Computed values

We ran HLE17 on hafnium titanium gallium antimonide (Hf<sub>3</sub>Ti<sub>7</sub>Ga<sub>3</sub>Sb<sub>3</sub>) in P-62m, No. 189 and found that its D(E) averaged from about 0.4 eV below to about 0.4 eV above E<sub>F</sub> is 0.846 states/eV per atom.
We ran OFR2 on ZrMo2SiC4 in P3m1 and found that its calculated VBM–CBM gap is 0.00 eV.
We ran PBEsol on the Ba-Ca-Mg compound BaCa<sub>2</sub>Mg in P4/mmm, No. 123 and found that its softest optical mode frequency at q = 0 (negative if unstable) is 55.94 1/cm.
When a neutral Ba vacancy (9-fold site) in Ba3Ti4O9 in R-3m (32-atom cell) is calculated with r2SCAN+rVV10, the D(E) averaged from about 0.4 eV below to about 0.4 eV above E<sub>F</sub> is 0.277 states/eV per atom, the degree of spin polarisation around E<sub>F</sub> is 73.89 %, the total magnetic moment per cell is 5.966 Bohr magnetons and the largest local spin magnetic moment μ<sub>spin</sub> is 0.674 Bohr magnetons.
We ran PBEsol on the Nb-Mn compound Nb<sub>5</sub>Mn in P4/mmm, No. 123 (remark: without LO-TO splitting) and found that its highest optical phonon frequency at Γ is 258 1/cm.
We ran HSE06 on BiSbSeTe<sub>2</sub> in R3m, No. 160 and found that its calculated smallest direct gap is 0.632 eV.
We ran r2SCAN on As incorporated on the Si sublattice in SrRh<sub>2</sub>SiGe in Cmme, No. 67 (substitution level 1/6) and found that its D(E) averaged from about 0.4 eV below to about 0.4 eV above E<sub>F</sub> is 0.514 states/eV per atom.
When the (101) surface plane of Ba-Ca-Ga compound BaCaGa in P4/nmm, No. 129 (12.9-Å-thick slab) is calculated with r2SCAN, the electron work function is 2.38 eV.
We ran PBEsol on Se substituting for P in Ca3BPO3 in P63/mmc (1 in 6) (remark: doubtful: the moment doesn't fit the electron count, so bands are partly filled on this k-mesh) and found that its total magnetic moment per cell is 0.889 Bohr magnetons and its largest local spin magnetic moment μ<sub>spin</sub> is 0.026 Bohr magnetons.
When W incorporated on the Au sublattice in AuCu I (substitution level 1/16) is calculated with PBEsol, the D(E) averaged from about 0.4 eV below to about 0.4 eV above E<sub>F</sub> is 0.380 states/eV per atom.
When Ta incorporated on the Y sublattice in AlB2-type yttrium diboride in P6/mmm, No. 191 (substitution level 1/8) is calculated with MACE-MPA-0 (machine-learned potential), the substitution energy is -0.40 eV.
We ran PET-OMat-S (machine-learned potential) on nickel germanide(10-10) in P6/mmm, No. 191 (5.7-Å-thick slab) and found that its surface energy σ is 1.34 J/m².
When Ta2Nb9 in C2/m is calculated with PET-OMat-S (machine-learned potential), the cell volume per atom is 18.3 Å³ per atom.
We ran PBEsol on La2Si2O7 in C2/m and found that its formation energy is -3.27 eV per atom.
When Sn incorporated on the Ga sublattice (4-fold site) in Sr-Au-Ag-Ga compound Sr<sub>2</sub>Au<sub>4</sub>AgGa<sub>3</sub> in C222, No. 21 (substitution level 1/9) is calculated with PBEsol, the D(E) averaged from about 0.4 eV below to about 0.4 eV above E<sub>F</sub> is 0.422 states/eV per atom.
We ran PET-MAD-S 1.6 (machine-learned potential) on Re substituting for Ti in rock-salt TiC in Fm-3m (1 in 16) and found that its substitution energy is 2.10 eV.